DFT results

amorphous In-Ga-Zn oxide (In:Ga:Zn = 3:1:1), O atom (neighbours Zn at 1.95 Å (which has 4 O), In at 2.04 Å (4 O), In at 2.11 Å (6 O); 3.3 Å from the defect) at an O vacancy (charge +1; the missing O was bonded to 2 In and 1 Ga; nearest metals Ga at 1.8 Å, In at 2.0 Å, In at 2.9 Å, In at 3.3 Å and Zn at 3.3 Å)
functional: HSE06 on r²SCAN geometries
remark: a learned potential made the glass; this form is never the stable one in HSE06
s-like net spin within the atom's PAW radius: 0.005 electrons
p-projected spin density integrated over the atomic PAW sphere: 0.042 electrons

amorphous Ga-Zn mixed oxide with a molar Ga-to-Zn ratio of 1:1, Ga atom (neighbours O at 1.78, 1.86, 1.90 and 1.91 Å; nearest metal Ga at 2.76 Å; 4.15 Å from the defect) at an O vacancy (charge +1; the missing O was bonded to 1 Ga and 3 Zn; nearest metals Zn at 1.9 Å, Zn at 1.9 Å, Ga at 2.0 Å, Zn at 2.1 Å and Zn at 3.7 Å)
functional: HSE06 on r²SCAN geometries
remark: a learned potential made the glass; this form is never the stable one in HSE06
s-like net spin within the atom's PAW radius: 0.007 electrons
p-projected spin density integrated over the atomic PAW sphere: 0.007 electrons
local d spin magnetization in the PAW sphere: 0.001 electrons

amorphous In-Ga-Zn-O (In:Ga:Zn = 4:2:3), In atom (neighbours O at 2.13, 2.15, 2.16, 2.18, 2.37 and 2.39 Å; nearest metal Zn at 3.19 Å; 4.53 Å from the defect) at interstitial H (charge 0; as H on metal; nearest metals Zn at 1.8 Å, In at 2.0 Å, Zn at 3.1 Å, In at 3.1 Å and Zn at 3.1 Å)
functional: DFT-r2SCAN
remark: a learned potential made the glass; the structure isn't a minimum in HSE06; this form is never the stable one in HSE06
s-like net spin within the atom's PAW radius: -0.003 electrons
p-projected spin density integrated over the atomic PAW sphere: -0.001 electrons
local d spin magnetization in the PAW sphere: 0.002 electrons

amorphous InGaZnO4 of low density (4.75 g/cm³), In atom (neighbours O at 2.03, 2.07, 2.12, 2.19 and 2.27 Å; nearest metal Zn at 2.98 Å; 4.43 Å from the defect) at interstitial H (charge 0; as H on metal; nearest metals Zn at 1.6 Å, Ga at 3.5 Å, Ga at 4.1 Å, Ga at 4.2 Å and In at 4.4 Å)
functional: LAK on r²SCAN geometries
remark: a learned potential made the glass; this form is never the stable one in HSE06
s-like net spin within the atom's PAW radius: -0.003 electrons
p-projected spin density integrated over the atomic PAW sphere: -0.001 electrons
local d spin magnetization in the PAW sphere: 0.002 electrons

amorphous In-Ga-Zn-O (In:Ga:Zn = 5:1:6), H atom (neighbours Zn at 1.75 Å (which has 3 O), Zn at 1.89 Å (3 O); nearest O at 2.49 and 2.60 Å; H at 1.96 Å) with the most spin in its sphere at an O vacancy holding two H (charge +1; as two H on metals; the missing O was bonded to 4 Zn; nearest metals Zn at 1.8 Å, Zn at 1.9 Å, Zn at 1.9 Å, Zn at 2.1 Å and Ga at 3.5 Å)
functional: DFT-r2SCAN
remark: a learned potential made the glass; the structure isn't a minimum in HSE06; this form is never the stable one in HSE06
s-like net spin within the atom's PAW radius: 0.176 electrons

amorphous In-Zn oxide (In:Zn = 1:3), In atom (neighbours O at 2.14, 2.15, 2.16, 2.18, 2.39 and 2.46 Å; H at 2.13 Å; nearest metal Zn at 2.99 Å; 2.13 Å from the defect) at interstitial H (charge 0; as H on metal; nearest metals Zn at 1.7 Å, Zn at 1.9 Å, In at 2.1 Å, In at 2.7 Å and Zn at 3.1 Å)
functional: LAK on r²SCAN geometries
remark: a learned potential made the glass; the structure isn't a minimum in HSE06; this form is never the stable one in HSE06
s-like net spin within the atom's PAW radius: -0.004 electrons
p-projected spin density integrated over the atomic PAW sphere: 0.003 electrons
local d spin magnetization in the PAW sphere: 0.007 electrons

amorphous In-Zn mixed oxide with a molar In-to-Zn ratio of 5:1, O atom (neighbours Zn at 1.96 Å (which has 4 O), In at 2.14 Å (5 O), In at 2.20 Å (5 O), In at 2.30 Å (4 O); 4.06 Å from the defect) at an O vacancy (charge +1; the missing O was bonded to 3 In; nearest metals In at 2.3 Å, In at 2.4 Å, In at 2.8 Å, In at 3.0 Å and In at 3.2 Å)
functional: LAK on r²SCAN geometries
remark: a learned potential made the glass; it may ionize in a larger cell; this form is never the stable one in HSE06
s-like net spin within the atom's PAW radius: 0.007 electrons
p-projected spin density integrated over the atomic PAW sphere: 0.040 electrons

amorphous In-Zn oxide (In:Zn = 2:1), In atom (neighbours O at 2.03, 2.05, 2.09, 2.18 and 2.30 Å; nearest metal In at 3.13 Å; 3.71 Å from the defect) at an O vacancy (charge +1; the missing O was bonded to 1 In and 2 Zn; nearest metals Zn at 1.8 Å, In at 2.1 Å, Zn at 2.5 Å, In at 3.5 Å and In at 3.5 Å)
functional: LAK on r²SCAN geometries
remark: a learned potential made the glass; this form is never the stable one in HSE06
s-like net spin within the atom's PAW radius: -0.001 electrons
p-projected spin density integrated over the atomic PAW sphere: -0.002 electrons
local d spin magnetization in the PAW sphere: 0.000 electrons

amorphous In-Zn mixed oxide with a molar In-to-Zn ratio of 1:2, H atom (neighbours Zn at 1.64 Å (which has 3 O), In at 2.10 Å (4 O); nearest O at 2.50 and 2.54 Å) with the most spin in its sphere at an O vacancy holding two H (charge +1; as two H on metals; the missing O was bonded to 1 In and 3 Zn; nearest metals Zn at 1.7 Å, In at 1.9 Å, Zn at 2.2 Å, Zn at 2.7 Å and In at 3.2 Å)
functional: DFT-r2SCAN
remark: a learned potential made the glass; this form is never the stable one in HSE06
s-like net spin within the atom's PAW radius: 0.132 electrons

amorphous Ga-Zn oxide (Ga:Zn = 1:5), O atom (neighbours Ga at 1.91 Å (which has 4 O), Zn at 2.02 Å (3 O), Zn at 2.04 Å (4 O), Zn at 2.10 Å (4 O); 3.43 Å from the defect) at an O vacancy (charge +1; the missing O was bonded to 1 Ga and 2 Zn; nearest metals Zn at 1.7 Å, Zn at 1.8 Å, Ga at 2.5 Å, Zn at 2.7 Å and Zn at 2.8 Å)
functional: LAK on r²SCAN geometries
remark: a learned potential made the glass; this form is never the stable one in HSE06
s-like net spin within the atom's PAW radius: 0.005 electrons
p-projected spin density integrated over the atomic PAW sphere: 0.046 electrons

amorphous Ga-Zn mixed oxide with a molar Ga-to-Zn ratio of 2:1, H atom (neighbours Ga at 1.60 Å (which has 3 O), Zn at 1.92 Å (3 O); nearest O at 2.68 and 2.74 Å) at an O vacancy holding two H (charge +1; as two H on metals; the missing O was bonded to 2 Ga and 2 Zn; nearest metals Ga at 2.2 Å, Zn at 2.4 Å, Ga at 2.4 Å, Zn at 2.6 Å and Ga at 3.6 Å)
functional: HSE06 on r²SCAN geometries
remark: a learned potential made the glass; this form is never the stable one in HSE06
s-like net spin within the atom's PAW radius: 0.000 electrons

amorphous In-Ga oxide (In:Ga = 1:2), O atom (neighbours Ga at 1.84 Å (which has 4 O), Ga at 1.85 Å (4 O), In at 2.20 Å (4 O); 3.03 Å from the defect) at an O vacancy (charge +1; the missing O was bonded to 1 In and 2 Ga; nearest metals Ga at 1.7 Å, In at 2.1 Å, Ga at 2.5 Å, In at 3.1 Å and Ga at 3.6 Å)
functional: HSE06 on r²SCAN geometries
remark: a learned potential made the glass; this form is never the stable one in HSE06
s-like net spin within the atom's PAW radius: 0.009 electrons
p-projected spin density integrated over the atomic PAW sphere: 0.064 electrons

amorphous-phase Ga2O3, Ga atom (neighbours O at 1.89, 1.93, 1.96, 1.96 and 2.00 Å; nearest metal Ga at 2.89 Å; 5.22 Å from the defect) at an O vacancy holding two H (charge +1; as one H on metal and a hydroxyl; the missing O was bonded to 3 Ga; nearest metals Ga at 2.0 Å, Ga at 2.2 Å, Ga at 2.6 Å, Ga at 2.7 Å and Ga at 2.9 Å)
functional: HSE06 on r²SCAN geometries
remark: a learned potential made the glass; this form is never the stable one in HSE06
s-like net spin within the atom's PAW radius: 0.004 electrons
p-projected spin density integrated over the atomic PAW sphere: 0.004 electrons
local d spin magnetization in the PAW sphere: 0.002 electrons

amorphous In-Ga mixed oxide with a molar In-to-Ga ratio of 1:1, In atom (neighbours O at 2.05, 2.08, 2.14, 2.15 and 2.44 Å; nearest metal In at 3.19 Å; 3.5 Å from the defect) at an O vacancy (charge +1; the missing O was bonded to 1 In and 2 Ga; nearest metals Ga at 1.7 Å, Ga at 2.0 Å, In at 2.3 Å, In at 3.5 Å and In at 3.5 Å)
functional: HSE06 on r²SCAN geometries
remark: a learned potential made the glass; this form is never the stable one in HSE06
s-like net spin within the atom's PAW radius: 0.002 electrons
p-projected spin density integrated over the atomic PAW sphere: 0.001 electrons
local d spin magnetization in the PAW sphere: 0.000 electrons

amorphous In-Ga-Zn-O (In:Ga:Zn = 1:3:6), Zn atom (neighbours O at 1.94, 1.96 and 2.05 Å; nearest metal Zn at 2.81 Å; 1.9 Å from the defect) with the most spin in its sphere at an O vacancy holding one H (charge 0; as H on metal; the missing O was bonded to 1 In, 1 Ga and 2 Zn; nearest metals Zn at 1.7 Å, Zn at 1.9 Å, Ga at 2.2 Å, In at 2.3 Å and Zn at 2.8 Å)
functional: LAK on r²SCAN geometries
remark: a learned potential made the glass; it may ionize in a larger cell; this form is never the stable one in HSE06
s-like net spin within the atom's PAW radius: 0.083 electrons
p-projected spin density integrated over the atomic PAW sphere: 0.059 electrons
local d spin magnetization in the PAW sphere: -0.005 electrons

amorphous In-Ga-Zn-O (In:Ga:Zn = 3:1:2), O atom (neighbours Zn at 1.99 Å (which has 4 O), In at 2.10 Å (4 O), In at 2.13 Å (6 O), In at 2.54 Å (7 O); 3.53 Å from the defect) at an O vacancy (charge +1; the missing O was bonded to 3 In and 1 Ga; nearest metals In at 2.0 Å, In at 2.2 Å, In at 2.3 Å, Ga at 2.9 Å and Zn at 3.2 Å)
functional: DFT-r2SCAN
remark: a learned potential made the glass; this form is never the stable one in HSE06
s-like net spin within the atom's PAW radius: 0.005 electrons
p-projected spin density integrated over the atomic PAW sphere: 0.076 electrons

amorphous-phase In2O3, In atom (neighbours O at 2.17, 2.18, 2.20, 2.24 and 2.26 Å; nearest metal In at 3.17 Å; 1.98 Å from the defect) at an O vacancy (charge +1; the missing O was bonded to 3 In; nearest metals In at 1.9 Å, In at 2.0 Å, In at 2.9 Å, In at 3.6 Å and In at 3.7 Å)
functional: DFT-r2SCAN
remark: a learned potential made the glass; it may ionize in a larger cell; this form is never the stable one in HSE06
s-like net spin within the atom's PAW radius: 0.046 electrons
p-projected spin density integrated over the atomic PAW sphere: 0.032 electrons
local d spin magnetization in the PAW sphere: 0.006 electrons

amorphous In-Ga-Zn oxide (In:Ga:Zn = 1:2:1), Zn atom (neighbours O at 1.90, 1.94 and 2.00 Å; nearest metal Ga at 2.85 Å; 1.85 Å from the defect) with the most spin in its sphere at an O vacancy (charge +1; the missing O was bonded to 1 Ga and 3 Zn; nearest metals Zn at 1.8 Å, Zn at 1.8 Å, Zn at 2.1 Å, Ga at 2.7 Å and In at 3.5 Å)
functional: LAK on r²SCAN geometries
remark: a learned potential made the glass; it may ionize in a larger cell; this form is never the stable one in HSE06
s-like net spin within the atom's PAW radius: 0.056 electrons
p-projected spin density integrated over the atomic PAW sphere: 0.047 electrons
local d spin magnetization in the PAW sphere: 0.009 electrons

amorphous In-Zn oxide (In:Zn = 1:1), O atom (neighbours Zn at 1.97 Å (which has 4 O), Zn at 2.04 Å (4 O), Zn at 2.07 Å (4 O), In at 2.12 Å (4 O); 3.04 Å from the defect) at an O vacancy (charge +1; the missing O was bonded to 4 In; nearest metals In at 2.1 Å, In at 2.3 Å, In at 2.4 Å, In at 2.4 Å and Zn at 3.3 Å)
functional: DFT-r2SCAN
remark: a learned potential made the glass; it may ionize in a larger cell; this form is never the stable one in HSE06
s-like net spin within the atom's PAW radius: 0.006 electrons
p-projected spin density integrated over the atomic PAW sphere: 0.046 electrons

amorphous In-Ga-Zn-O (In:Ga:Zn = 4:1:1), O atom (neighbours Zn at 1.94 Å (which has 4 O), In at 2.11 Å (5 O), In at 2.17 Å (6 O), In at 2.17 Å (6 O); 2.59 Å from the defect) at interstitial H (charge 0; as H on metal; nearest metals Zn at 1.7 Å, In at 2.7 Å, In at 2.7 Å, In at 2.8 Å and In at 3.0 Å)
functional: LAK on r²SCAN geometries
remark: a learned potential made the glass; this form is never the stable one in HSE06
s-like net spin within the atom's PAW radius: 0.003 electrons
p-projected spin density integrated over the atomic PAW sphere: 0.051 electrons

amorphous In-Ga-Zn-O (In:Ga:Zn = 2:1:1), In atom (neighbours O at 2.06, 2.12, 2.16, 2.18 and 2.29 Å; nearest metal In at 3.07 Å; 2.04 Å from the defect) with the most spin in its sphere at an O vacancy (charge +1; the missing O was bonded to 3 In and 1 Zn; nearest metals In at 2.0 Å, Zn at 2.1 Å, In at 2.3 Å, In at 2.3 Å and In at 3.7 Å)
functional: LAK on r²SCAN geometries
remark: a learned potential made the glass; it may ionize in a larger cell; this form is never the stable one in HSE06
s-like net spin within the atom's PAW radius: 0.043 electrons
p-projected spin density integrated over the atomic PAW sphere: 0.035 electrons
local d spin magnetization in the PAW sphere: 0.007 electrons

amorphous In-Ga-Zn-O (In:Ga:Zn = 1:1:2), In atom (neighbours O at 2.16, 2.18, 2.18, 2.25, 2.26 and 2.31 Å; nearest metal Zn at 3.03 Å; 4.94 Å from the defect) at an O vacancy (charge +1; the missing O was bonded to 1 In and 3 Zn; nearest metals Zn at 1.9 Å, In at 1.9 Å, Zn at 2.3 Å, Zn at 2.5 Å and Zn at 3.5 Å)
functional: LAK on r²SCAN geometries
remark: a learned potential made the glass; this form is never the stable one in HSE06
s-like net spin within the atom's PAW radius: 0.001 electrons
p-projected spin density integrated over the atomic PAW sphere: 0.001 electrons
local d spin magnetization in the PAW sphere: 0.000 electrons

amorphous Ga-Zn mixed oxide with a molar Ga-to-Zn ratio of 5:1, O atom (neighbours Ga at 1.84 Å (which has 5 O), Ga at 1.85 Å (3 O), Zn at 2.04 Å (5 O); 3.24 Å from the defect) at an O vacancy (charge +1; the missing O was bonded to 3 Ga; nearest metals Ga at 1.6 Å, Ga at 2.7 Å, Ga at 2.8 Å, Ga at 3.1 Å and Ga at 3.4 Å)
functional: LAK on r²SCAN geometries
remark: a learned potential made the glass; this form is never the stable one in HSE06
s-like net spin within the atom's PAW radius: 0.007 electrons
p-projected spin density integrated over the atomic PAW sphere: 0.069 electrons

amorphous Ga-Zn oxide (Ga:Zn = 1:2), Zn atom (neighbours O at 1.97, 1.98, 2.01, 2.15 and 2.36 Å; nearest metal Zn at 2.76 Å; 4.82 Å from the defect) at interstitial H (charge 0; as a hydroxyl; nearest metals Ga at 2.4 Å, Zn at 2.5 Å, Ga at 2.6 Å, Zn at 2.7 Å and Zn at 2.8 Å)
functional: LAK on r²SCAN geometries
remark: a learned potential made the glass; this form is never the stable one in HSE06
s-like net spin within the atom's PAW radius: 0.003 electrons
p-projected spin density integrated over the atomic PAW sphere: 0.002 electrons
local d spin magnetization in the PAW sphere: 0.001 electrons